DFT results

Crystal	Space group	Case	Functional	Remark	Result
C1 Ge1 Si1 Sn1(112̄0) surface	No. 160	9.3 Å slab	PBEsol	-	DOS within ~0.2 eV of E_F 0.266 states/eV per atom
C2 Mn1 V1(112̄0) surface	No. 187	6.7 Å slab	PBEsol	doubtful	DOS within ~0.2 eV of E_F 0.692 states/eV per atom
O4 Ti1 V1(0 1 0) surface	No. 65	13.1 Å slab	r2SCAN	-	DOS within ~0.2 eV of E_F 0.292 states/eV per atom; spin polarisation near the Fermi level 100 %; maximum local spin moment 0.907 μB
3R-NbS2	R3m	sheet, 3 layers	r2SCAN+rVV10	-	DOS within ~0.2 eV of E_F 0.907 states/eV per atom
NiCo2Si6	P-3m1	(11-20) surface, 7.5 Å film	BLYP	-	DOS within ~0.2 eV of E_F 0.544 states/eV per atom
B2 NiAl	Pm-3m	(110) surface, 16.2 Å film	PBEsol	-	DOS within ~0.2 eV of E_F 0.448 states/eV per atom
europium monoxide (EuO)	-	(110)-oriented film, slab thickness of about 9 Å	r2SCAN	doubtful	DOS within ~0.2 eV of E_F 0.618 states/eV per atom; spin polarisation near the Fermi level 99.20 %
TaRu2Al	P4/mmm	-	PBEsol	-	DOS within ~0.2 eV of E_F 0.226 states/eV per atom; average electron speed at the Fermi level 4.929 10⁵ m/s
hcp yttrium(0001) surface	-	11.1 Å slab	PBEsol	-	DOS within ~0.2 eV of E_F 2.443 states/eV per atom
C3 Hf1 N3 Nb2 Zr3(101̄0) surface	No. 157	9.5 Å slab	r2SCAN	-	DOS within ~0.2 eV of E_F 0.419 states/eV per atom
Fe2 Se1 Te1(1 0 0) surface	No. 59	5.8 Å slab	LDA	-	DOS within ~0.2 eV of E_F 1.129 states/eV per atom; spin polarisation near the Fermi level -46.03 %; maximum local spin moment 1.468 μB
Al3 Ba3 Ge2 Si1(101̄0) surface	No. 155	8.7 Å slab	r2SCAN+D3(BJ)	-	DOS within ~0.2 eV of E_F 0.532 states/eV per atom
Bi1 Se1 Th1(1 0 0) surface	No. 129	10.8 Å slab	PBEsol	-	DOS within ~0.2 eV of E_F 0.538 states/eV per atom
Hf2 Mo1 Pb2 Zr1(0 0 1) surface	No. 71	15.1 Å slab	PBEsol	-	DOS within ~0.2 eV of E_F 0.553 states/eV per atom
tantalum ditelluride (TaTe₂)	No. 166	2D slab, 2L	r2SCAN+rVV10	-	DOS within ~0.2 eV of E_F 0.575 states/eV per atom
RbSn3	-	(0001) film, about 8 Å thick, with Li for the outermost Rb	PBEsol	-	DOS within ~0.2 eV of E_F 0.355 states/eV per atom
magnesium oxide (MgO)	-	(110)-oriented film, approximately 8 Å thick, with Ni on the outermost Mg sites	LDA	-	DOS within ~0.2 eV of E_F 0.392 states/eV per atom; spin polarisation near the Fermi level -8.15 %; maximum local spin moment 0.413 μB
Mg2ZnSi2	P2/c	(001) surface, 10.0 Å film	PBEsol	-	DOS within ~0.2 eV of E_F 0.156 states/eV per atom
MnP-type platinum monogermanide	-	-	PBEsol	-	DOS within ~0.2 eV of E_F 0.243 states/eV per atom
B3 N2 P1	No. 156	-	PBEsol	-	DOS within ~0.2 eV of E_F 0.063 states/eV per atom; Hill-averaged shear modulus G_H 189.4 GPa; Hill Young's modulus E_H 454.7 GPa; stiffness matrix element C11 464.5 GPa; stiffness matrix element C12 76.15 GPa; stiffness matrix element C13 146.6 GPa
HfCd	P4/nmm	(110) surface, 4.3 Å film	PBE	-	DOS within ~0.2 eV of E_F 0.942 states/eV per atom
antimony (Sb)	-	(101̄1)-oriented film, approximately 11 Å thick, with As on the outermost Sb sites	PBEsol	doubtful: a label or description may not fit the structure that was computed	DOS within ~0.2 eV of E_F 0.320 states/eV per atom
MoC	P63/mmc	(10-10) surface, 5.0 Å film	PBEsol	-	DOS within ~0.2 eV of E_F 0.777 states/eV per atom
WC-type tantalum arsenide(112̄0) surface	-	11.8 Å slab	PBEsol	-	DOS within ~0.2 eV of E_F 0.386 states/eV per atom
cobalt(II) telluride (CoTe)	No. 194	-	PBE	-	DOS within ~0.2 eV of E_F 0.808 states/eV per atom; average electron speed at the Fermi level 3.843 10⁵ m/s
TaSnSe4	P2/m	sheet, 1 layer	rVV10	doubtful: the cell's symmetry or starting geometry may have kept it from a lower structure	DOS within ~0.2 eV of E_F 0.429 states/eV per atom
AlB2-type molybdenum diboride(112̄0) surface	-	4.5 Å slab	PBEsol	-	DOS within ~0.2 eV of E_F 0.602 states/eV per atom
thorium diantimonide (ThSb₂)	-	(100)-oriented film, approximately 9 Å thick, with P on the outermost Sb sites	PBEsol	doubtful	DOS within ~0.2 eV of E_F 0.664 states/eV per atom
Ni1 Si2 Ti1(1 0 0) surface	No. 31	9.5 Å slab	PBEsol	-	DOS within ~0.2 eV of E_F 0.481 states/eV per atom
AgCuZn2	P4/mmm	(110) surface, 8.5 Å film	WC	doubtful	DOS within ~0.2 eV of E_F 0.295 states/eV per atom
Co1 Cu3	No. 221	-	PBEsol	-	DOS within ~0.2 eV of E_F 1.015 states/eV per atom; average electron speed at the Fermi level 2.279 10⁵ m/s; spin polarisation near the Fermi level -69.63 %; Hill-averaged shear modulus G_H 57.25 GPa; Hill Young's modulus E_H 155.0 GPa; stiffness matrix element C11 210.3 GPa
Co1 Pd1(1 0 0) surface	No. 59	9.2 Å slab	r2SCAN	-	DOS within ~0.2 eV of E_F 0.811 states/eV per atom; spin polarisation near the Fermi level -68.71 %; maximum local spin moment 2.233 μB